First-principles data

Within r2SCAN, an O vacancy with added H and F near the interface of amorphous Al2O3 on β-Ga2O3(-201) (1.1 Å into the amorphous Al2O3 from interface 1) (remark: one site in one model; shallow levels aren't counted; its depth differs with its charge) is found to have a stable charge across the gap of β-Ga2O3 of 2 e. Si on Ga's site with added H near the interface of amorphous SiO2 on β-Ga2O3(-201) (β-Ga₂O₃, 2.5 Å from interface 1) was studied in HISS (remark: one site in one model; shallow levels aren't counted; its depth differs with its charge), where its stable charge across the gap of β-Ga2O3 equals 2 e.